Calculated properties

According to rev-vdW-DF2, a (11-20) thin film of SrAlSiH (~8 Å thick) has an electron affinity of 3.75 eV.